First-principles data

| Crystal | System | Functional | Remark | Result |
|---|---|---|---|---|
| gaseous MoH2Cl2⁺ | quartet, rearranged, cation of: dichlorodihydridomolybdenum | ωB97X-D3(BJ) | a ground state's spin is unsure | Hirshfeld charge of the molybdenum atom 0.85 e; lowest Hirshfeld (stockholder) charge at any one hydrogen centre 0.10 e; most positive Hirshfeld charge on a single H atom 0.11 e; Hirshfeld atomic charge of each Cl -0.03 e; Hirshfeld spin on Mo 2.58; lowest Hirshfeld spin population on a single H atom 0.04 |
| gaseous MoCl6⁻ | doublet, anion of: molybdenum hexachloride | ωB97X-D3(BJ) | - | Hirshfeld charge of the molybdenum atom 0.61 e; lowest Hirshfeld (stockholder) charge at any one chlorine centre -0.29 e; most positive Hirshfeld charge on a single Cl atom -0.26 e; Hirshfeld spin on Mo 0.80; lowest Hirshfeld spin population on a single Cl atom 0.02; highest Hirshfeld spin population among the chlorine atoms 0.05 |
| gaseous MoCl4(PMe3)⁺ | doublet, cation of: tetrachloro(trimethylphosphine)molybdenum | ωB97X-D3(BJ) | - | Hirshfeld charge of the molybdenum atom 0.63 e; lowest Hirshfeld (stockholder) charge at any one chlorine centre -0.08 e; most positive Hirshfeld charge on a single Cl atom 0.03 e; Hirshfeld charge on the trimethylphosphine ligand 0.57 e; Hirshfeld spin on Mo 0.80; lowest Hirshfeld spin population on a single Cl atom 0.00 |
| gaseous MoHF5 | name: pentafluorohydridomolybdenum | ωB97X-D3(BJ) | - | Hirshfeld charge of the molybdenum atom 1.06 e; Hirshfeld charge of the hydrogen atom -0.03 e; Hirshfeld atomic charge of each F -0.21 e |
| gaseous MoH(CO)2⁻ | triplet, anion of: dicarbonylhydridomolybdenum | ωB97X-D3(BJ) | a ground state's spin is unsure | Hirshfeld charge of the molybdenum atom 0.08 e; Hirshfeld charge of the hydrogen atom -0.31 e; Hirshfeld charge per carbonyl ligand -0.39 e; Hirshfeld spin on Mo 1.83; Hirshfeld spin on H 0.01; Hirshfeld spin population per carbonyl ligand 0.08 |
| gaseous Mo(MeCp)(CO)2(NO)⁻ | doublet, anion of: dicarbonyl(methylcyclopentadienyl)(nitrosyl)molybdenum | ωB97X-D3(BJ) | - | Hirshfeld charge of the molybdenum atom 0.32 e; total Hirshfeld charge of the CH₃C₅H₄ fragment -0.34 e; Hirshfeld charge per carbonyl ligand -0.29 e; Hirshfeld charge on the nitrosyl ligand -0.39 e; Hirshfeld spin on Mo -0.05; integrated Hirshfeld spin density on the methylcyclopentadienyl ligand 0.04 |
| gaseous Mo(CO)2(PH3) | name: dicarbonyl(phosphine)molybdenum | ωB97X-D3(BJ) | - | Hirshfeld charge of the molybdenum atom 0.39 e; Hirshfeld charge per carbonyl ligand -0.24 e; Hirshfeld charge on PH3 0.09 e |
| gaseous MoS2 | name: molybdenum disulfide | ωB97X-D3(BJ) | - | Hirshfeld charge of the molybdenum atom 0.53 e; Hirshfeld atomic charge of each S -0.26 e; Hirshfeld spin on Mo 2.00; Hirshfeld ρ_s per S atom 0.00 |
| gaseous Mo(NtBu)2Br | name: bromobis(tert-butylimido)molybdenum | ωB97X-D3(BJ) | - | Hirshfeld charge of the molybdenum atom 0.61 e; Hirshfeld charge on each tert-butylimido ligand -0.17 e; Hirshfeld charge of the bromine atom -0.26 e; Hirshfeld spin on Mo 1.01; Hirshfeld spin population on each tert-butylimido ligand -0.01; Hirshfeld spin on Br 0.02 |
| gaseous MoCp(OMe)⁻ | doublet, anion of: (cyclopentadienyl)(methoxo)molybdenum | ωB97X-D3(BJ) | - | Hirshfeld charge of the molybdenum atom 0.08 e; q_Hirshfeld(Cp) -0.69 e; Hirshfeld charge on the methoxy ligand -0.38 e; Hirshfeld spin on Mo 0.88; Hirshfeld spin population of the cyclopentadienyl (Cp) group 0.13; Hirshfeld spin on the OMe ligand -0.01 |
| gaseous Mo(NtBu)(NMe2) | name: (tert-butylimido)(dimethylamido)molybdenum | ωB97X-D3(BJ) | - | Hirshfeld charge of the molybdenum atom 0.44 e; Hirshfeld charge on the NtBu ligand -0.27 e; q_Hirshfeld(NMe2) -0.16 e; Hirshfeld spin on Mo 2.93; Hirshfeld fragment spin of the tert-butylimide ligand -0.02; Hirshfeld spin on the dimethylamide ligand 0.09 |
| gaseous MoCp2Me⁺ | triplet, cation of: bis(cyclopentadienyl)(methyl)molybdenum | ωB97X-D3(BJ) | a ground state's spin is unsure | Hirshfeld charge of the molybdenum atom 0.61 e; Hirshfeld charge of each Cp ring 0.25 e; net Hirshfeld charge on the Me ligand -0.12 e; Hirshfeld spin on Mo 1.66; lowest Hirshfeld spin population on one cyclopentadienyl ligand 0.14; highest Hirshfeld spin population on one cyclopentadienyl ligand 0.15 |